{"compound": "rock-salt zirconium(III) nitride", "system": "(001)-oriented surface, 11.5 Å thin film", "method": "PBE", "density of states within about 0.2 eV of the Fermi level [states/eV per atom]": 0.349}
{"compound": "VAsBr", "space_group": "No. 156", "system": "atomically thin sheet, 2-layer slab", "method": "PBE+D3(BJ)", "density of states within about 0.2 eV of the Fermi level [states/eV per atom]": 0.828, "spin polarisation near the Fermi level [%]": 17.91, "largest spin moment on one atom [μB]": 0.657}
{"compound": "LaPd2Ge2", "space_group": "No. 139", "method": "r2SCAN+rVV10", "density of states within about 0.2 eV of the Fermi level [states/eV per atom]": 0.518}
{"compound": "LaNiSi2", "space_group": "No. 63", "system": "(001)-oriented surface, 6.1 Å thin film", "method": "PBEsol", "density of states within about 0.2 eV of the Fermi level [states/eV per atom]": 0.739}
{"compound": "W2Ta", "space_group": "No. 164", "system": "(10-10)-oriented surface, 3.9 Å thin film", "method": "PBE", "density of states within about 0.2 eV of the Fermi level [states/eV per atom]": 1.217}
{"compound": "LaAl2Ge2", "space_group": "No. 164", "method": "PBE", "density of states within about 0.2 eV of the Fermi level [states/eV per atom]": 0.370}
{"compound": "FeB-type YPt", "space_group": "Pnma", "system": "(010) surface, 6.7 Å film", "method": "PBEsol", "density of states within about 0.2 eV of the Fermi level [states/eV per atom]": 0.562}
{"compound": "Pd2GeSi", "space_group": "P21", "system": "(100) surface, 14.8 Å film", "method": "PW91", "density of states within about 0.2 eV of the Fermi level [states/eV per atom]": 0.345}
{"compound": "AuCu2Al", "space_group": "No. 47", "method": "AM05", "density of states within about 0.2 eV of the Fermi level [states/eV per atom]": 0.306, "mean Fermi velocity [10⁵ m/s]": 9.541}
{"compound": "GaAl2", "space_group": "No. 71", "system": "(001)-oriented surface, 8.7 Å thin film", "method": "r2SCAN", "density of states within about 0.2 eV of the Fermi level [states/eV per atom]": 0.434}
{"compound": "titanium monosilicide", "space_group": "No. 65", "system": "(010)-oriented surface, 6.3 Å thin film", "method": "revPBE", "density of states within about 0.2 eV of the Fermi level [states/eV per atom]": 0.748}
{"compound": "VWSi4", "space_group": "No. 65", "system": "(010)-oriented surface, 11.7 Å thin film", "method": "r2SCAN+rVV10", "density of states within about 0.2 eV of the Fermi level [states/eV per atom]": 0.540}
{"compound": "Co2CSe", "space_group": "No. 31", "method": "PW91", "density of states within about 0.2 eV of the Fermi level [states/eV per atom]": 0.686}
{"compound": "metallic silver", "system": "thin film exposing the (001) face, approximately 12 Å thick", "method": "LDA", "density of states within about 0.2 eV of the Fermi level [states/eV per atom]": 0.253}
{"compound": "L12 Pd3Au", "system": "(111)-oriented surface, 6.8 Å thin film", "method": "PBE", "density of states within about 0.2 eV of the Fermi level [states/eV per atom]": 1.552}
{"compound": "L10 MnGa", "method": "PBEsol", "density of states within about 0.2 eV of the Fermi level [states/eV per atom]": 0.483, "mean Fermi velocity [10⁵ m/s]": 5.041, "spin polarisation near the Fermi level [%]": -28.65, "largest spin moment on one atom [μB]": 2.528}
{"compound": "IrPdSi2", "space_group": "No. 31", "method": "PBEsol", "density of states within about 0.2 eV of the Fermi level [states/eV per atom]": 0.176}
{"compound": "palladium diselenide", "space_group": "No. 205", "system": "(001)-oriented surface, 15.8 Å thin film", "method": "PBEsol", "density of states within about 0.2 eV of the Fermi level [states/eV per atom]": 0.568}
{"compound": "cubic niobium(IV) carbide", "system": "(001)-oriented surface, 9.0 Å thin film", "method": "PBEsol", "density of states within about 0.2 eV of the Fermi level [states/eV per atom]": 0.393}
{"compound": "Pt2SSe3", "space_group": "No. 6", "method": "r2SCAN+D3(BJ)", "density of states within about 0.2 eV of the Fermi level [states/eV per atom]": 0.070}
{"compound": "TiTaC2", "space_group": "R-3m", "system": "(11-20) surface, 6.2 Å film", "method": "PBEsol", "density of states within about 0.2 eV of the Fermi level [states/eV per atom]": 0.597}
{"compound": "TiC", "system": "(001) film, about 13 Å thick, with Hf for the outermost Ti", "method": "PBE", "density of states within about 0.2 eV of the Fermi level [states/eV per atom]": 0.176}
{"compound": "hexagonal close-packed osmium", "system": "(10-10)-oriented surface, 14.2 Å thin film", "method": "rev-vdW-DF2", "density of states within about 0.2 eV of the Fermi level [states/eV per atom]": 0.952}
{"compound": "PtCo2Si6", "space_group": "No. 71", "system": "(001)-oriented surface, 17.3 Å thin film", "method": "PBE", "density of states within about 0.2 eV of the Fermi level [states/eV per atom]": 0.392}
{"compound": "Si2CGe", "space_group": "No. 160", "system": "(11-20)-oriented surface, 8.8 Å thin film", "method": "PW91", "density of states within about 0.2 eV of the Fermi level [states/eV per atom]": 0.265}
{"compound": "Co2NiSi6", "space_group": "No. 139", "system": "(100)-oriented surface, 5.6 Å thin film", "method": "PBEsol", "density of states within about 0.2 eV of the Fermi level [states/eV per atom]": 0.507}
{"compound": "rutile vanadium(IV) oxide", "system": "(001)-oriented surface, 5.4 Å thin film", "method": "revPBE", "density of states within about 0.2 eV of the Fermi level [states/eV per atom]": 0.664}
{"compound": "HfRh3", "space_group": "Pm-3m", "system": "(111) surface, 11.2 Å film", "method": "PBEsol", "density of states within about 0.2 eV of the Fermi level [states/eV per atom]": 1.040}
{"compound": "rock-salt HfN", "space_group": "Fm-3m", "method": "PBE", "density of states within about 0.2 eV of the Fermi level [states/eV per atom]": 0.314, "mean Fermi velocity [10⁵ m/s]": 10.63}
{"compound": "orthorhombic NiGe", "space_group": "Pnma", "system": "(100) surface, 8.1 Å film", "method": "LDA", "density of states within about 0.2 eV of the Fermi level [states/eV per atom]": 0.555}
{"compound": "iron diantimonide", "space_group": "No. 58", "system": "(010)-oriented surface, 9.6 Å thin film", "method": "PBEsol", "remark": "doubtful", "density of states within about 0.2 eV of the Fermi level [states/eV per atom]": 0.845}
{"compound": "aluminium", "space_group": "No. 225", "system": "(110)-oriented surface, 12.8 Å thin film", "method": "PBE", "remark": "doubtful", "density of states within about 0.2 eV of the Fermi level [states/eV per atom]": 0.432}